Relaxed structures from a DFT study of Be on Ga's site at the Ga core of the Frank partial of vacancy type in GaAs (F-43m)

They can include metastable forms and reference structures, such as a clean host or a free molecule. Learned potentials proposed many of the starting structures, and made any amorphous part.

The defect in the dipole's cell (As308BeGa307, net moment 1 μB), relaxed in r2SCAN:
616
Lattice="21.3215 -21.2769 -1.8854 20.0624 21.2769 1.9412 0 0 16.0337" pbc="T T T"
As 23.968 -11.874 0.049
Ga 26.287 -11.04 0.028
As 26.292 -8.582 0.032
Ga 28.539 -7.613 0.006
As 33.067 -7.453 0.033
Ga 7.864 -6.639 0.043
As 28.514 -5.205 0.021
Ga 24.011 -4.542 0.04
As 7.915 -4.17 0.031
Ga 30.556 -3.876 0.031
Ga 10.279 -3.616 -0.032
Ga 3.351 -2.957 0.03
As 24.106 -2.108 0.038
Ga 26.368 -1.22 0.026
As 3.492 -0.472 0.042
As 19.103 -18.344 0.091
Ga 21.489 -17.58 0.093
As 21.58 -15.117 0.072
Ga 23.938 -14.338 0.059
Ga 16.941 -14.102 0.078
As 16.999 -11.637 0.071
Ga 19.345 -10.949 0.065
Ga 12.429 -10.402 0.078
As 19.379 -8.499 0.062
As 12.446 -7.947 0.089
Ga 21.701 -7.753 0.052
Ga 14.815 -7.389 0.059
Ga 35.27 -6.261 0.052
As 21.71 -5.308 0.052
As 14.85 -4.957 0.061
Ga 17.195 -4.327 0.066
As 35.275 -3.734 0.053
Ga 37.633 -2.851 0.056
As 17.251 -1.908 0.089
Ga 29.54 -1.696 0.054
Ga 19.566 -1.171 0.07
Ga 12.705 -0.595 0.094
As 37.694 -0.354 0.053
Ga 14.96 2.117 0.215
As 12.605 1.736 0.869
Ga 9.471 7.569 1.785
As 7.358 6.184 1.938
As 14.092 7.654 1.923
As 9.532 10.028 1.875
As 16.306 11.026 1.949
Ga 11.684 11.334 1.912
Ga 27.457 -14.289 2.034
As 27.473 -11.787 2.039
Ga 29.685 -10.621 2.014
As 29.761 -8.158 2.03
Ga 25.152 -7.765 2.039
Ga 31.89 -6.779 2.041
As 25.154 -5.314 2.04
Ga 27.412 -4.383 2.025
As 31.883 -4.268 2.042
As 4.504 -3.835 2.032
Ga 6.893 -3.166 2.033
Ga 34.047 -2.93 2.05
As 27.732 -1.953 2.028
As 7.171 -0.652 2.022
Ga 4.809 0.317 2.02
As 4.967 2.819 2.01
As 32.148 3.476 2.031
Ga 7.374 3.607 2.017
Ga 34.532 4.03 2.027
As 25.314 4.354 2.029
As 18.538 4.524 2.042
Ga 20.826 5.304 2.025
As 34.647 6.516 2.013
As 27.727 7.35 2.011
As 20.845 7.743 1.992
Ga 30.101 7.866 2.008
Ga 23.159 8.482 1.996
Ga 16.337 8.583 1.962
As 30.123 10.323 1.999
As 23.187 10.925 1.981
Ga 25.527 11.604 1.988
Ga 18.611 11.866 1.963
As 25.562 14.052 1.977
As 18.635 14.322 1.955
Ga 20.975 15.104 1.965
As 21.042 17.564 1.958
As 22.677 -18.407 2.102
Ga 17.935 -17.491 2.093
As 25.116 -15.147 2.066
As 18.06 -15.011 2.081
Ga 20.421 -14.277 2.077
As 20.479 -11.813 2.067
As 13.543 -11.339 2.071
Ga 22.815 -11.044 2.056
Ga 15.896 -10.717 2.074
As 22.842 -8.585 2.053
As 15.922 -8.266 2.074
As 8.959 -7.566 2.055
Ga 18.27 -7.622 2.067
Ga 11.308 -6.962 2.064
As 18.298 -5.185 2.071
As 11.325 -4.479 2.069
Ga 20.612 -4.452 2.06
Ga 13.734 -4.114 2.066
As 20.697 -2.015 2.063
As 13.71 -1.719 2.074
Ga 23.005 -1.245 2.05
Ga 16.087 -1.075 2.08
As 34.031 -0.302 2.053
Ga 38.943 0.453 2.052
Ga 31.818 0.996 2.083
As 23.011 1.181 2.052
As 16.261 1.316 2.091
Ga 25.327 1.944 2.079
Ga 18.528 2.094 2.061
Ga 27.666 4.912 2.062
Ga 13.995 5.26 2.126
As 11.57 4.744 2.536
As 12.748 1.498 3.385
As 10.848 6.882 3.661
Ga 12.896 8.278 3.905
As 12.89 10.711 3.923
As 15.146 14.25 3.944
As 17.499 17.598 3.948
As 19.963 20.876 3.949
Ga 26.276 -11.037 4.044
As 26.286 -8.576 4.046
As 12.448 -7.937 4.045
Ga 28.518 -7.573 4.026
As 33.073 -7.467 4.041
As 28.504 -5.172 4.037
Ga 24.025 -4.534 4.048
Ga 30.55 -3.846 4.041
As 35.275 -3.735 4.049
Ga 3.352 -2.96 4.028
Ga 29.55 -1.652 4.037
Ga 26.392 -1.188 4.047
As 3.498 -0.476 4
Ga 1.158 0.396 3.996
Ga 35.347 0.513 4.036
Ga 21.866 2.018 4.047
Ga 15.045 2.111 4.027
As 8.554 2.613 4.045
As 35.616 3.046 4.031
Ga 3.747 3.651 3.995
As 21.914 4.453 4.036
Ga 31.097 4.478 4.039
Ga 24.219 5.196 4.033
Ga 17.433 5.347 4.045
As 31.201 6.934 4.017
Ga 33.567 7.476 4.019
As 24.272 7.626 4
As 17.438 7.78 3.986
Ga 26.613 8.276 3.985
Ga 19.734 8.586 3.997
As 26.642 10.71 3.986
As 19.748 11.035 3.975
Ga 29.015 11.252 4
Ga 15.129 11.772 3.952
Ga 22.074 11.797 3.983
As 22.119 14.254 3.972
Ga 24.472 14.968 3.983
Ga 17.464 15.129 3.956
Ga 19.868 18.399 3.957
As 19.104 -18.344 4.102
Ga 21.491 -17.583 4.107
As 21.579 -15.119 4.085
Ga 23.935 -14.341 4.074
Ga 16.944 -14.103 4.082
As 23.961 -11.875 4.062
As 17.002 -11.638 4.075
Ga 19.348 -10.947 4.072
Ga 12.434 -10.392 4.059
As 19.384 -8.496 4.069
Ga 21.707 -7.75 4.059
Ga 14.813 -7.37 4.084
Ga 7.857 -6.636 4.059
Ga 35.272 -6.262 4.058
As 21.722 -5.303 4.06
As 14.84 -4.933 4.093
Ga 17.191 -4.324 4.076
As 7.9 -4.163 4.063
Ga 37.633 -2.851 4.063
As 24.131 -2.097 4.052
As 17.25 -1.905 4.066
Ga 19.563 -1.166 4.055
Ga 12.71 -0.787 4.134
As 37.699 -0.354 4.054
Ga 8.246 0.112 4.147
As 30.394 0.603 4.077
As 26.52 1.191 4.072
As 19.567 1.265 4.091
As 28.733 4.006 4.065
As 15.171 4.504 4.086
Ga 10.268 -3.641 4.176
Ga 11.03 3.09 4.251
Be 28.584 1.867 4.433
As 10.353 -1.222 4.815
Ga 9.557 7.328 5.785
As 9.597 9.877 5.831
As 7.346 6.147 5.9
As 13.993 7.524 5.938
Ga 11.684 11.312 5.924
Ga 27.492 -14.311 6.047
As 27.487 -11.804 6.035
Ga 29.715 -10.666 5.956
As 29.773 -8.187 6.003
Ga 31.889 -6.78 6.036
Ga 27.41 -4.387 6.05
As 31.884 -4.266 6.042
As 4.468 -3.85 6.041
Ga 22.982 -1.257 6.048
As 34.091 -0.327 6.038
Ga 4.663 0.338 6.03
Ga 31.903 0.915 6.003
As 22.967 1.17 6.039
Ga 25.245 1.93 6.004
As 4.95 2.821 5.999
As 32.165 3.434 6.024
Ga 7.375 3.599 6.017
Ga 34.537 4.027 6.034
As 25.33 4.352 6.028
Ga 27.661 5.038 5.987
Ga 20.809 5.293 6.04
As 34.65 6.514 6.026
As 27.714 7.44 6.001
As 20.857 7.735 5.998
Ga 30.105 7.884 6.013
Ga 16.249 8.515 5.98
Ga 23.168 8.482 6.002
As 30.13 10.337 6.007
As 23.188 10.923 5.989
As 16.281 10.979 5.962
Ga 25.532 11.585 5.996
Ga 18.59 11.843 5.975
As 25.561 14.038 5.99
As 18.625 14.306 5.963
Ga 20.967 15.096 5.972
As 21.04 17.559 5.962
As 22.688 -18.406 6.114
Ga 17.933 -17.49 6.102
As 25.134 -15.148 6.075
As 18.057 -15.01 6.09
Ga 20.417 -14.276 6.086
As 20.476 -11.813 6.077
As 13.536 -11.314 6.078
Ga 22.81 -11.042 6.066
Ga 15.898 -10.728 6.079
As 22.84 -8.584 6.064
As 15.925 -8.283 6.076
Ga 25.149 -7.763 6.051
As 8.972 -7.573 6.061
Ga 18.269 -7.626 6.074
Ga 11.357 -7.092 6.077
As 25.152 -5.313 6.055
As 18.295 -5.191 6.075
As 11.411 -4.664 6.083
Ga 20.608 -4.457 6.064
Ga 13.746 -4.011 6.1
Ga 6.835 -3.167 6.064
Ga 34.061 -2.947 6.052
As 20.669 -2.023 6.065
As 27.741 -1.961 6.054
As 13.858 -1.567 6.141
Ga 16.208 -1.033 6.086
As 6.922 -0.637 6.083
Ga 38.952 0.452 6.058
As 16.061 1.369 6.133
Ga 18.393 2.109 6.079
As 18.509 4.536 6.069
Ga 13.9 5.076 6.073
As 12.108 3.436 6.386
As 10.383 -1.187 7.342
Ga 28.605 1.838 7.355
As 10.703 6.864 7.842
Ga 12.83 8.201 7.935
As 12.873 10.663 7.934
Ga 26.287 -11.041 8.045
As 26.292 -8.583 8.049
Ga 28.54 -7.617 8.025
As 33.067 -7.454 8.047
As 28.517 -5.209 8.041
As 7.915 -4.17 8.048
Ga 10.278 -3.617 7.984
Ga 3.351 -2.957 8.047
Ga 29.525 -1.711 8.033
Ga 26.364 -1.24 8.038
Ga 8.332 0.207 7.963
Ga 1.155 0.398 8.035
As 30.533 0.486 8.01
As 26.379 1.145 8.012
As 19.58 1.259 8.048
Ga 21.88 2.016 8.046
As 8.585 2.822 8.045
As 35.615 3.045 8.039
Ga 3.767 3.652 8.005
As 28.743 4.148 7.988
As 21.922 4.45 8.039
Ga 31.139 4.487 8.014
Ga 24.221 5.197 8.018
As 31.211 6.944 8.019
Ga 33.572 7.497 8.025
As 24.27 7.624 8.012
As 17.447 7.779 7.981
Ga 26.613 8.263 8.023
Ga 19.741 8.584 7.992
As 26.64 10.699 8.008
As 19.748 11.031 7.981
Ga 29.01 11.248 8.01
Ga 15.109 11.757 7.957
Ga 22.072 11.792 7.99
As 15.14 14.243 7.951
As 22.11 14.247 7.98
Ga 24.459 14.957 7.987
Ga 17.461 15.127 7.964
As 17.501 17.599 7.955
Ga 19.875 18.402 7.965
As 19.988 20.88 7.956
As 19.102 -18.343 8.108
Ga 21.489 -17.58 8.11
As 21.58 -15.117 8.089
Ga 23.937 -14.338 8.076
Ga 16.944 -14.102 8.094
As 23.968 -11.875 8.066
As 17 -11.636 8.087
Ga 19.345 -10.949 8.081
Ga 12.43 -10.402 8.095
As 19.379 -8.499 8.079
As 12.446 -7.947 8.106
Ga 21.701 -7.754 8.069
Ga 14.815 -7.389 8.076
Ga 7.864 -6.64 8.06
Ga 35.271 -6.261 8.067
As 21.709 -5.309 8.069
As 14.849 -4.957 8.077
Ga 24.009 -4.545 8.058
Ga 17.195 -4.327 8.082
Ga 30.561 -3.882 8.054
As 35.275 -3.732 8.063
Ga 37.634 -2.851 8.07
As 24.099 -2.111 8.055
As 17.251 -1.908 8.104
Ga 19.566 -1.172 8.082
Ga 12.705 -0.596 8.111
As 3.493 -0.472 8.059
As 37.696 -0.354 8.062
Ga 35.341 0.515 8.051
As 15.113 4.52 8.117
Ga 17.389 5.349 8.079
Ga 14.96 2.116 8.232
Ga 10.73 4.359 8.161
As 12.605 1.735 8.887
Ga 9.47 7.57 9.802
As 14.092 7.654 9.94
As 9.531 10.028 9.891
Ga 11.684 11.334 9.927
Ga 29.686 -10.625 10.031
As 29.761 -8.163 10.048
Ga 27.411 -4.387 10.042
As 4.504 -3.837 10.049
As 27.727 -1.955 10.046
As 7.17 -0.652 10.039
Ga 4.809 0.317 10.037
Ga 31.862 0.998 10.045
As 4.966 2.819 10.027
As 32.151 3.478 10.039
Ga 7.374 3.607 10.034
Ga 34.538 4.031 10.04
As 25.303 4.362 10.038
Ga 27.647 4.925 10.037
Ga 20.826 5.303 10.043
As 7.358 6.184 9.954
As 34.649 6.518 10.03
As 27.727 7.359 10.017
As 20.846 7.742 10.009
Ga 30.105 7.866 10.026
Ga 23.16 8.481 10.014
Ga 16.337 8.583 9.979
As 30.124 10.323 10.016
As 23.187 10.924 9.999
As 16.306 11.025 9.966
Ga 25.528 11.6 10.002
Ga 18.612 11.865 9.981
As 25.563 14.049 9.993
As 18.635 14.322 9.972
Ga 20.975 15.104 9.983
As 21.042 17.564 9.975
As 22.676 -18.408 10.119
Ga 17.932 -17.491 10.111
As 25.115 -15.148 10.083
As 18.06 -15.012 10.098
Ga 20.421 -14.278 10.094
Ga 27.457 -14.291 10.051
As 20.478 -11.815 10.084
As 27.472 -11.789 10.056
As 13.546 -11.335 10.088
Ga 22.814 -11.045 10.072
Ga 15.898 -10.716 10.091
As 22.841 -8.587 10.07
As 15.922 -8.266 10.091
Ga 25.151 -7.768 10.056
As 8.959 -7.566 10.072
Ga 18.27 -7.622 10.084
Ga 11.308 -6.962 10.081
Ga 31.893 -6.787 10.057
As 25.152 -5.317 10.058
As 18.296 -5.186 10.087
As 11.325 -4.479 10.086
Ga 20.609 -4.454 10.076
As 31.89 -4.277 10.058
Ga 13.734 -4.114 10.083
Ga 6.893 -3.166 10.05
Ga 34.052 -2.937 10.063
As 20.69 -2.017 10.078
As 13.71 -1.719 10.091
Ga 22.995 -1.25 10.065
Ga 16.088 -1.076 10.096
As 34.055 -0.306 10.053
Ga 38.94 0.454 10.065
As 22.995 1.178 10.057
As 16.264 1.316 10.106
Ga 25.301 1.956 10.052
Ga 18.532 2.093 10.075
As 18.539 4.523 10.06
Ga 13.996 5.26 10.143
As 11.571 4.745 10.553
As 12.751 1.498 11.402
As 10.848 6.883 11.678
Ga 12.896 8.279 11.921
As 12.889 10.712 11.939
Ga 28.514 -7.583 12.044
Ga 3.351 -2.96 12.044
Ga 29.539 -1.698 12.048
As 3.496 -0.476 12.017
Ga 1.154 0.396 12.012
Ga 15.049 2.111 12.043
Ga 3.746 3.651 12.012
As 31.21 6.938 12.036
Ga 33.574 7.481 12.038
As 24.273 7.621 12.018
As 17.439 7.779 12.003
Ga 26.613 8.273 12.004
Ga 19.736 8.585 12.015
As 26.643 10.708 12.002
As 19.748 11.034 11.992
Ga 29.016 11.251 12.018
Ga 15.129 11.772 11.968
Ga 22.075 11.796 12.001
As 15.145 14.25 11.959
As 22.119 14.253 11.99
Ga 24.473 14.966 11.999
Ga 17.464 15.13 11.973
As 17.498 17.599 11.964
Ga 19.867 18.399 11.973
As 19.961 20.877 11.964
As 19.101 -18.344 12.12
Ga 21.489 -17.584 12.124
As 21.578 -15.121 12.102
Ga 23.934 -14.343 12.091
Ga 16.941 -14.107 12.1
As 23.96 -11.878 12.079
As 16.999 -11.642 12.092
Ga 19.345 -10.951 12.089
Ga 26.274 -11.041 12.061
Ga 12.436 -10.391 12.077
As 26.282 -8.581 12.063
As 19.38 -8.501 12.086
As 12.448 -7.936 12.062
Ga 21.703 -7.756 12.076
As 33.074 -7.47 12.06
Ga 14.813 -7.37 12.101
Ga 7.857 -6.636 12.076
Ga 35.273 -6.264 12.074
As 21.713 -5.311 12.077
As 28.499 -5.184 12.054
As 14.839 -4.933 12.11
Ga 24.014 -4.547 12.065
Ga 17.19 -4.324 12.093
As 7.9 -4.163 12.079
Ga 30.554 -3.878 12.056
As 35.277 -3.736 12.066
Ga 37.634 -2.851 12.079
As 24.104 -2.113 12.069
As 17.248 -1.906 12.083
Ga 19.562 -1.167 12.073
Ga 26.367 -1.232 12.064
As 37.7 -0.354 12.069
As 30.529 0.499 12.059
Ga 35.349 0.516 12.054
As 26.4 1.149 12.065
As 19.568 1.264 12.106
Ga 21.867 2.018 12.065
As 8.555 2.613 12.062
As 35.611 3.047 12.05
As 28.735 4.117 12.062
As 15.172 4.504 12.104
As 21.918 4.452 12.053
Ga 31.122 4.48 12.059
Ga 24.224 5.192 12.063
Ga 17.434 5.346 12.063
Ga 10.268 -3.641 12.193
Ga 12.711 -0.787 12.151
Ga 8.246 0.111 12.164
Ga 11.03 3.09 12.267
As 10.353 -1.222 12.831
Ga 28.611 1.828 12.824
Ga 9.557 7.326 13.803
As 9.597 9.875 13.849
As 7.346 6.146 13.917
Ga 11.685 11.309 13.942
Ga 29.715 -10.668 13.974
As 29.773 -8.189 14.02
Ga 4.662 0.338 14.046
As 4.95 2.82 14.016
Ga 7.375 3.599 14.034
As 25.344 4.341 14.048
Ga 27.673 5.061 14.049
As 34.646 6.509 14.044
As 13.993 7.524 13.955
As 27.711 7.458 14.03
As 20.859 7.733 14.016
Ga 30.106 7.884 14.035
Ga 16.249 8.516 13.997
Ga 23.171 8.479 14.022
As 30.132 10.337 14.025
As 23.189 10.921 14.007
As 16.281 10.98 13.978
Ga 25.534 11.581 14.015
Ga 18.59 11.843 13.991
As 25.562 14.036 14.007
As 18.624 14.307 13.98
Ga 20.967 15.096 13.989
As 21.039 17.559 13.979
As 22.688 -18.407 14.131
Ga 17.928 -17.491 14.12
As 25.134 -15.149 14.092
As 18.055 -15.011 14.108
Ga 20.416 -14.277 14.103
Ga 27.492 -14.312 14.064
As 20.475 -11.814 14.094
As 27.487 -11.805 14.053
As 13.535 -11.315 14.095
Ga 22.81 -11.043 14.084
Ga 15.896 -10.729 14.096
As 22.839 -8.585 14.081
As 15.924 -8.285 14.093
Ga 25.148 -7.762 14.068
As 8.972 -7.573 14.078
Ga 18.268 -7.627 14.091
Ga 11.357 -7.091 14.094
Ga 31.89 -6.783 14.055
As 25.152 -5.312 14.07
As 18.292 -5.193 14.093
As 11.411 -4.663 14.1
Ga 20.605 -4.46 14.082
Ga 27.41 -4.378 14.063
As 31.887 -4.269 14.061
Ga 13.747 -4.011 14.117
As 4.467 -3.85 14.058
Ga 6.835 -3.167 14.08
Ga 34.067 -2.952 14.072
As 20.663 -2.026 14.084
As 27.746 -1.95 14.061
Ga 22.975 -1.26 14.072
Ga 16.209 -1.033 14.105
As 6.922 -0.637 14.1
As 34.118 -0.338 14.067
Ga 38.947 0.452 14.079
Ga 31.928 0.873 14.065
As 22.947 1.167 14.068
Ga 25.225 1.913 14.063
Ga 18.398 2.109 14.098
As 32.149 3.412 14.051
Ga 34.521 4.021 14.054
As 18.513 4.535 14.087
Ga 13.898 5.075 14.09
Ga 20.814 5.291 14.061
As 13.858 -1.567 14.159
As 16.064 1.369 14.151
As 12.109 3.432 14.402
Ga 28.609 1.831 15.302
As 10.383 -1.186 15.358
As 10.704 6.862 15.859
Ga 8.332 0.207 15.979
Ga 3.767 3.651 16.021
As 28.731 4.126 16.042
Ga 31.119 4.478 16.042
Ga 24.234 5.187 16.041
As 31.208 6.938 16.037
Ga 33.568 7.495 16.042
As 24.272 7.618 16.033
As 17.447 7.78 15.998
Ga 12.83 8.201 15.953
Ga 19.741 8.583 16.008
As 12.873 10.663 15.952
As 26.639 10.7 16.031
As 19.748 11.031 15.997
Ga 29.01 11.248 16.027
Ga 15.109 11.757 15.974
Ga 22.072 11.792 16.006
As 15.139 14.244 15.969
As 22.109 14.247 15.996
Ga 24.459 14.957 16.003
Ga 17.46 15.128 15.981
As 17.5 17.6 15.973
Ga 19.874 18.402 15.982
As 19.985 20.88 15.974
Ga 1.155 0.397 16.052
As 30.527 0.502 16.067
Ga 35.338 0.513 16.088
As 26.397 1.159 16.064
As 19.58 1.259 16.073
Ga 21.88 2.016 16.08
As 8.585 2.821 16.062
As 35.609 3.043 16.059
As 21.929 4.45 16.06
As 15.113 4.52 16.133
Ga 17.388 5.349 16.095
Ga 26.612 8.265 16.055
Ga 10.73 4.356 16.177
